Computed values

Formula	Space group	Case	Functional	Remark	Result
MgScTiCSn	Pmmm	+2.25% uniaxial deformation along [010]	MACE-MPA-0 (machine-learned potential)	without LO-TO splitting	highest phonon wavenumber at q = 0 (without LO–TO splitting) 423 cm^-1
Ta₂AlLuO₈	Cmmm	-	r²SCAN	-	volume per atom 11.6 Å^3/atom
MoTa₂	P3̄m1	-	HSE06	-	calculated E_g 0.00 eV
Na₂BF₅	I4₁/amd	-	G0W0+BSE	-	lowest direct exciton binding energy 2.341 eV; energy of the first bright exciton 9.002 eV; index of refraction at 589 nm (excitons included) 1.289
ScLi₃As₂	P3̄m1	-	r2SCAN+SOC	-	electronic DOS in a window of about ±0.2 eV centered on the Fermi energy 0.037 states/eV per atom
AlAgSeS	Cc	-	mBEEF	-	effective mass of electrons 0.22 mₑ
AlWTi₂	P4/mmm	-	PET-OMAD-S (machine-learned potential)	without LO-TO splitting	highest phonon wavenumber at q = 0 (without LO–TO splitting) 312 cm^-1
Ca2NiPtN	P4/mmm	-	PBEsol	without LO-TO splitting	highest phonon wavenumber at q = 0 (without LO–TO splitting) 893 cm^-1
W₃TaNb₈	C2/m	-	PBEsol	-	longitudinal sound speed in the polycrystalline material 4.761 km s⁻¹; shear sound speed (polycrystalline) 1.955 km s⁻¹; Debye temperature from elastic constants 256.4 K
Hf3Ge3N8	R-3m	-	PBEsol	-	longitudinal sound speed in the polycrystalline material 6.094 km s⁻¹; shear sound speed (polycrystalline) 3.116 km s⁻¹; Debye temperature from elastic constants 458.7 K
ordered In₀.₂Ga₀.₄Al₀.₄N	Cm	-	WC	doubtful: it includes the strain energy of another functional's geometry	ΔH_mix relative to Ga₃Al₂N₅ (Imm2) and In₃Al₂N₅ (Imm2) 15.43 meV atom⁻¹
hexagonal graphite (C)	-	sheared by +2.4% between the [112̄0] and [0001] axes	BEEF-vdW	doubtful: it relaxed to a cell whose proportions differ from the given one's by over 8%	lowest optical-branch frequency at the BZ center (negative for an imaginary mode) 26.82 cm^-1
ordered CaAl₂Se₁.₅S₂.₅	P1	-	r²SCAN	-	⟨ε_∞⟩ 4.788; long-wavelength index of refraction (isotropic average) 2.188
GaIn₂N₃	P3̄m1	+1.5% uniaxial deformation along [0001]	HSE06	-	calculated E_g 1.41 eV
ordered SrS₀.₂₅Se₀.₇₅	Cmmm	-	PBEsol+D3(BJ)	doubtful: it includes the strain energy of another functional's geometry	heat of formation -2.16 eV atom⁻¹
ordered FrZn₀.₅Cd₀.₅I₃	P3̄m1	-	r²SCAN	-	volume per atom 43.0 Å^3/atom